Simulation summary

compound; space group; system; method; remark; effective mass of electrons [m_0]
Ba2YNbO6; Fm-3m; +1% biaxial strain in the (111) plane; rev-vdW-DF2; doubtful: the result may have an error that comes from the set-up or the analysis; 0.66
WMoS2Se2; Cm; -0.75% biaxial strain in the (100) plane; DFT (LDA); -; 0.60
HfSiO4; P21/m; on the lattice of HfTiO4; DFT-PBE; -; 0.68
PbZrO2Se; P4/mmm; P = 12 GPa; DFT-PBEsol; -; 0.11
Na2PdC2; P-3m1; -; WC; -; 0.22
MgCdSnGeO6; R3; -1% uniaxial strain along [1-100]; DFT (r2SCAN); -; 0.26
Na2CuF4; P21/c; [010] axis strained by +3%, remaining dimensions unchanged; SCAN; doubtful; 6.54
Sr2SnTiO6; Pmm2; -; DFT (r2SCAN); doubtful; 1.07
La4Zr3O12; R-3; ε_biax = -0.5% in the (0001) plane; SCAN; -; 1.35
InAlSe3; Cm; -; revPBE+D3(BJ); -; 0.14
PbMgBr2I2; Pmm2; -; r2SCAN+D3(BJ); -; 1.01
Ga7Te10; R32; P = 4 GPa; DFT (LDA); -; 0.34
lanthanum scandate; C2/m; P = 12 GPa; DFT-PBE; -; 1.41
scandium aluminate; R32; uniaxial [0001] strain of +1.2%; optB88-vdW; -; 1.82
Hf3Zr3Ti2O16; C2; -; DFT-PBE; doubtful; 4.75
CdMgTe2; P3m1; -; DFT-PBE; -; 0.12